Simulation summary

Calculations on Se_O in rhombohedral yttrium oxyfluoride (each chemical potential set to the energy per atom of the pure element) with rev-vdW-DF2 with HSE06 band edges (remark: not checked against measurements) yield a formation energy with Fermi level in mid gap of 6.19 eV and a most stable charge with Fermi level in mid gap of 0.00 e.

With rev-vdW-DF2//r2SCAN+rVV10, we obtain for initially unpassivated tungsten (110) surface with nitrogen adsorbed to an areal density of 1.2 atoms/nm² (0.85 nm² supercell) (remark: r2SCAN+rVV10 missed its lab check on level shifts) a work function of 5.08 eV and a change in work function from the unmodified surface of 0.08 eV.

Calculations on the recoil ejection of HfF5 from the surface of rearranged form of amorphous HfO2 with F, then modified (O replaced by 2 F: 3.3 per nm²) (kick away from the surface along its normal, on HfF5 as a whole incl. bridging ligands, 1 Hf-O, 1 Hf-F and 4 F-Hf anchoring bonds, Hf 2.21 Å below the topmost atom, 1.19 nm² cell, 0 K) with RPBE on r2SCAN geometries (remark: not checked against measurements; a learned potential made the glass) yield a frozen-atom removal energy (to take neutral HfF5 far away with every atom frozen) of 11.24 eV.

With r2SCAN meta-GGA, we obtain for an O atom (bonded to 3 In and 1 Ga at 1.82 to 2.39 Å) in amorphous In-Ga-Zn oxide (In:Ga:Zn = 3:1:1) (defect-free, quenched sample 8) (remark: such values missed their lab check; a learned potential made the glass) a quadrupole coupling C_Q of ¹⁷O of -2.38 MHz and a field-gradient asymmetry η of 0.66.

Calculations on an O atom (bonded to 2 In, 1 Ga and 1 Zn; 3.95 Å from the defect) at interstitial H (charge +1; as a hydroxyl; nearest metals In at 2.6 Å, In at 2.7 Å, In at 2.7 Å, In at 3.0 Å and In at 3.1 Å) in a-InGaZnO (In:Ga:Zn = 4:1:1) with r2SCAN meta-GGA (remark: such values missed their lab check; a learned potential made the glass) yield a quadrupole coupling C_Q of ¹⁷O of 3.94 MHz and a field-gradient asymmetry η of 0.53.

Calculations on C on La's site in hexagonal La2O3 (space group P-3m1) (net spin 3 μB at charge +4 and 2 μB at charge +3, in a metastable form at charge +3) with HSE06 hybrid DFT (remark: it has rearranged away from the named sites; the same atoms are lower as another defect; the spin is unsure; the host also self-traps holes; such barriers missed their lab check, and real ones can be far lower) yield a classical capture barrier from the configuration-coordinate curves (hole capture at charge +3) of 0.11 eV.

With r2SCAN+rVV10 + harmonic transition-state theory on rescaled r2SCAN geometries and vibrations, we obtain for N hopping between interstitial positions in TiSi2 (titanium disilicide) (space group No. 63) (direction of maximum diffusivity [001], in N2 at 1 bar, extrapolated from infinite dilution, compound phases not considered) (remark: not checked against measurements; an unconverged hop may be higher) a log10 of the permeability in atoms/(m s) (100 °C) of -11.0, a log10 of the permeability in atoms/(m s) (400 °C) of 1.9 and a log10 of the permeability in atoms/(m s) (800 °C) of 7.9.

With rev-vdW-DF2//r2SCAN+rVV10, we obtain for the reaction GaCl3(g) + NH2* → NH(GaCl2)* + HCl(g) (exchange with a surface group; the two bonds swap partners) at a surface In atom on otherwise bare InN(10-10) (neighbouring N site occupied by H, cell area 1.61 nm²) (remark: not checked against measurements; the surface rearranged as it relaxed) an adsorption energy before reaction (negative if bound) of -3.09 eV and a reaction energy (from the separated reactants to the separated products) of 0.51 eV.

Calculations on cation-anion co-doped ZrO2 (Sc on 6.25% of metal sites, Cl on 3.12% of anion sites) in the antipolar orthorhombic Pbca phase (zero stress, one Zr30Sc2O62Cl2 special quasirandom structure (SQS)) with DFT-LDA (remark: not checked against measurements) yield a shortest edge of the pseudocubic cell of 5.007 Å, a middle edge of the pseudocubic cell of 5.052 Å and a longest edge of the pseudocubic cell of 5.236 Å.

With r2SCAN+rVV10, we obtain for the band of the symmetric C-H stretch of CH3 bonded to Si (3 modes per cell) at the reacting site after the step O-H* + SiMe3(NMe2) → O-SiMe3* + HNMe2 on TiN(111) with one monolayer of O continuing the lattice at the next N sites, every third O carrying H (0.9 nm² surface cell) (remark: not checked against measurements; an idealized termination; the product may have lower forms) an infrared intensity (per cell, field normal to the surface) of 27 km/mol.

With rev-vdW-DF2, we obtain for RuF adsorbed on Ru/Si-terminated CsCl-type RuSi(110) precovered with 14.4 Ru per nm² (0.97 nm² cell) (remark: the surface itself rearranges; the program warned about an electronic state) a net Bader charge on the adsorbate of -0.18 e, a work function change on adsorption of 0.47 eV and a highest harmonic wavenumber of the adsorbate of 628 cm-1.

With r2SCAN meta-GGA, we obtain for a Zn atom (bonded to 4 O; 2.83 Å from the defect) at an O vacancy (charge 0; the missing O was bonded to 1 In and 2 Zn; nearest metals In at 1.3 Å, Zn at 1.7 Å, Zn at 2.7 Å, Zn at 2.8 Å and Zn at 3.2 Å) in a-InGaZnO (In:Ga:Zn = 5:1:6) (remark: not checked against measurements; a learned potential made the glass; includes a lasting rearrangement of the glass; with the core hole its sign may differ) an initial-state Zn 1s binding-energy shift (relative to its element's mean in the defect-free film) of 0.02 eV and an initial-state Zn 1s binding-energy shift (relative to the same atom without the defect) of -0.25 eV.

Calculations on Zr_B in c-boron nitride (charge state q = 0, spin S = 1/2) with r2SCAN meta-GGA (remark: the force constants are rough) yield a stretching force constant between Zr and N (the 2 nearest N) of 27.9 eV/Å² and a stretching force constant between Zr and N (the 3rd to 4th nearest N) of 23.2 eV/Å².

Calculations on intact adsorbed SiH2(NEt2)2 on bare (0001) face of beta-Si3N4 (adsorbate coverage of 0.67 per nm²) with r2SCAN on r2SCAN+rVV10 geometries (remark: the surface is metastable, as it has a lower form; partly dissociated, with a bond stretched by over 18%; at best metastable, as a reacted form is lower) yield a shift of the vacuum level by the adsorbate (relative to the adsorbate-free surface) of -1.23 eV.

With HSE06 on r2SCAN geometries, we obtain for a Ga atom (neighbours O at 1.93, 1.97, 1.98 and 2.00 Å; H at 1.62 Å; nearest metal Ga at 2.99 Å; 1.62 Å from the defect) at an O vacancy with one H 3.2 Å away (charge -1; as H on metal; the missing O was bonded to 3 Ga; the metals nearest to the vacant site are Ga at 1.6 Å, In at 1.8 Å, Ga at 2.1 Å, Ga at 3.1 Å and Ga at 3.4 Å) in amorphous In-Ga mixed oxide with a molar In-to-Ga ratio of 1:5 (remark: such values missed their lab check; a learned potential made the glass; metals trap two of the electrons, and in HSE06 such forms are almost never as stable as charge +1) a quadrupole coupling C_Q of ⁷¹Ga of -9.0 MHz and a field-gradient asymmetry η of 0.42.

With transition-state theory on RPBE, we obtain for a single In adatom at a close-packed step of fcc Co(100) (remark: the same calculation in r2SCAN+rVV10 missed its lab check on barriers) a rate per path of hopping along the step's foot (25 °C) of 8e+09 s⁻¹ and a rate per path of hopping along the step's foot (100 °C) of 2.3e+10 s⁻¹.

Calculations on an O atom (bonded to 2 Ga and 1 Zn; 3.54 Å from the defect) at interstitial H (charge +1; as a hydroxyl; nearest metals Zn at 2.3 Å, Ga at 2.4 Å, Zn at 2.5 Å, Ga at 2.7 Å and Ga at 3.2 Å) in amorphous Ga-Zn mixed oxide with a molar Ga-to-Zn ratio of 2:1 with r2SCAN meta-GGA (remark: not checked against measurements; a learned potential made the glass; includes a lasting rearrangement of the glass; without the cell's charged background, about 0.2 eV higher per unit of positive charge; with the core hole its sign may differ) yield an initial-state O 1s binding-energy shift (relative to its element's mean in the defect-free film) of -0.15 eV and an initial-state O 1s binding-energy shift (relative to the same atom without the defect) of 0.08 eV.

Calculations on a C_O-Mg_Zr pair in monoclinic zirconium dioxide (space group No. 14) (charge 0, spin 1, on the O site with 3 Zr at a mean 2.09 Å, about C1 symmetry, nucleus: Zr with 6 O at 2.11 to 2.20 Å and 1 C at 2.36 Å, 2.36 Å from the atom with the most spin) with PBEsol on HSE06 geometries (remark: the isotropic part lacks core polarization) yield an axial ⁹¹Zr hyperfine coupling b (A∥ = a + 2b) of -5.45 MHz.

With r2SCAN meta-GGA, we obtain for Al-doped ZnTe (F-43m, 6.25% of Zn sites substituted, 1.1×10²¹ cm⁻³) (neutral dopant in a periodic supercell, lattice parameters fixed at undoped r2SCAN+rVV10 values, -43m site symmetry) (remark: not checked against measurements) a mean nearest-neighbor distance of Al of 2.661 Å, a displacement of Al from the lattice site of 0.00 Å and a mean nearest-neighbor distance of the replaced atom in the undoped host of 2.633 Å.

With a mean-field microkinetic model on RPBE//rev-vdW-DF2 (worse than guessing on published processes), we obtain for thermal ALD of CuAl2 on Al/Cu-terminated θ-CuAl2(101) from Cu(dmap)2, then Al(CH3)2Cl, then H2 (doses: 10 Pa for 2 s then 100 Pa for 10 s then 100 Pa for 10 s, with 5 s purges, dmap: 1-dimethylamino-2-propoxide) (remark: this model missed its lab check; the precursor already loosens a ligand as it lands; the model has no sink for the precursor's carbon, so any that stays limits growth; saturation is unsure, as dense layers rebuild the surface; no growth of CuAl2, with solid Al2O3 favoured; that may be false, as this functional puts deposition too far uphill) a net Al growth per cycle (200 °C) of 0.00 atoms/nm² and a net Cu growth per cycle (200 °C) of 0.013 atoms/nm².

Calculations on a surface Mo atom (bonded to O and 10 Mo, and to Cl of the adsorbate; 1.1 Å below the adsorbate-free surface's top heavy atom; one of 2 alike) beside the adsorbed product of the step MoO2Cl2 → MoO2Cl* + Cl* on Mo(110) with half a monolayer of O adsorbed at three-fold hollows in a (2×1) pattern (adsorbate coverage of 0.89 per nm²) with r2SCAN on r2SCAN+rVV10 geometries (remark: the product may have lower forms) yield a Bader charge of Mo (ground state) of 0.47 e, a Bader charge of Mo (with the core hole, counting its charge) of 0.03 e and a range of the initial-state Mo 3d5/2 shifts over the like atoms (highest less lowest) of 0.11 eV.

With PBEsol ΔSCF on HSE06 geometries, we obtain for an O atom (bonded to 1 P at 1.70 Å and 2 Al at 1.93 to 1.94 Å; bonded to the added P; 0.9 Å into the amorphous Al2O3 from the interface) at P on In's site (charge 0; 0.4 Å into the InP from the interface) in a stack of Al2O3 on In-terminated InP(001) (remark: atoms' shifts narrowly missed their lab check; one small model of the interface; this charge may be bound only by the small cell) a core-level O 1s binding-energy shift (relative to the mean line inside the amorphous Al2O3 without the defect) of 0.58 eV, an initial-state part of the O 1s shift (relative to the mean line inside the amorphous Al2O3 without the defect) of 1.40 eV and a final-state (screening) part of the O 1s shift (relative to the mean line inside the amorphous Al2O3 without the defect) of -0.82 eV.

Calculations on an As_N-Sc_Ga pair in wurtzite gallium nitride (space group No. 186) (charge +2, spin 1, about Cs symmetry, nucleus: N with 4 Ga at 1.91 to 1.97 Å, 3.23 Å from the atom with the most spin, mean of 4 alike) with r2SCAN on HSE06 geometries yield a quadrupole coupling eQVzz/h of ¹⁴N of -0.43 MHz and a net spin on the atom (in its Voronoi cell) of 0.098 electrons.

Calculations on the reaction Rh(cod)(Cp)* → Rh(Cp)* + cod* on Rh(211) precovered with 1.1 (Cp) per nm² (1.78 nm² cell, cod: 1,5-cyclooctadiene) with optB88-vdW//rev-vdW-DF2 (remark: the same calculation in rev-vdW-DF2 missed its lab check on clean surfaces' barriers; DFT didn't follow the whole path; the clean surface's value is doubtful) yield an energy of the transition state less that on the clean surface, both relative to the gas of 0.60 eV.

With r2SCAN meta-GGA, we obtain for Mn_In in cubic indium phosphide (space group No. 216) (spin state with total moment 4 μB for defect charge 0 and 5 μB for defect charge -1) (remark: depends on the cell's size; such barriers missed their lab check, and real ones can be far lower) a Marcus capture barrier (electron capture at charge 0) of 2.09 eV and a Marcus capture barrier (hole capture at charge -1) of 0.05 eV.

Calculations on a Zn atom (bonded to 4 O; 2.77 Å from the defect) at an O vacancy holding two H (charge +2; as one H on metal and a hydroxyl; the missing O was bonded to 4 Zn; nearest metals Zn at 1.9 Å, Zn at 2.0 Å, Zn at 2.2 Å, Zn at 2.4 Å and Zn at 2.7 Å) in amorphous In-Zn mixed oxide with a molar In-to-Zn ratio of 1:5 with r2SCAN meta-GGA (remark: such values missed their lab check; a learned potential made the glass) yield a quadrupole coupling C_Q of ⁶⁷Zn of 20.6 MHz and a field-gradient asymmetry η of 0.80.

With PBEsol on r2SCAN geometries, we obtain for one impact of a neutral 25 eV Ar atom on α-cristobalite SiO2(101) with 2.4 OSiMe3 and 2.4 OH per nm² (incident along the normal, aimed at a point 0.1 Å from the highest Si atom, on a line that passes 0.87 Å from H 2.2 Å above the top and 1.28 Å from C 1.2 Å above the top, slab at 0 K, at the moment of the greatest force on the projectile) (remark: not checked against measurements; one trajectory, not a mean) a potential energy (relative to the slab at rest and the projectile far away) of 12.57 eV.

With r2SCAN (VASP), we obtain for Ga on Al's site at the coherent twin boundary on (111) in Al3Sc (scandium trialuminide) (space group No. 221) (mirror-related twin domains, vs. its bulk position) (remark: not checked against measurements) a site energy (0.0 Å from the fault's middle, beside 8 Al and 4 Sc) of -0.039 eV, a site energy (2.3 Å from the fault's middle, beside 8 Al and 4 Sc) of 0.023 eV and a site energy (4.7 Å from the fault's middle, beside 8 Al and 4 Sc) of 0.000 eV.

With r2SCAN meta-GGA, we obtain for C on Si's site next to Sb on Si's site in diamond cubic Si (space group Fd-3m) (net spin 0 μB at charge +1 and 1 μB at charge 0) (remark: the pair isn't bound at some charges; such energies were too low in their lab check) a vertical photoionization energy (electron release from charge 0) of 0.50 eV and a vertical emission energy if radiative (hole capture at charge 0) of 0.27 eV.

With TASK on r2SCAN geometries, we obtain for InAlP2 (P-4m2) with 1.56% of the P sites occupied by Te (3.4×10²⁰ cm⁻³) (ordered alloy, neutral dopants in a periodic supercell, undoped r2SCAN lattice parameters, without SOC) (remark: not checked against measurements) a band velocity relative to the undoped band's (corrected for the array's band folding, at the Fermi surface) of 0.99, a spectral weight kept by the unfolded band (at the Fermi surface) of 94 %, a share of the band on Te (at the Fermi surface) of 1.4 % and a share of the band on the replaced atom before doping (at the Fermi surface) of 0.7 %.

With ωB97M-V/C-PCM//B3LYP-D4, we obtain for the NH3-facilitated splitting of the Si–N linkage of Si(NHSiH3)(OH)2-NHSiH3 (a molecular model of silicon nitride) by water in aqueous media (3 additional explicit H₂O, etchant at 1 mol L⁻¹, associative reaction path) (remark: this method missed its lab check; the change with temperature is unreliable; ωB97M-V's Si-N barriers are far below those from measured etch rates) a log10 of the Eyring rate per bond in s⁻¹ (80 °C, 1 mol/L of etchant) of 0.0.

Calculations on interstitial H in amorphous Ga-Sn-O with an Ga/Sn atomic ratio of 1/1 (charge state -1, H bonded to two Ga atoms (1.59 and 1.70 Å), closest O 2.35 Å away from H) with r2SCAN meta-GGA (remark: a learned potential made the glass; this method's wavenumbers just missed their lab check) yield a highest harmonic wavenumber of H of 2128 cm-1 and a Bader charge of H of -0.46 e.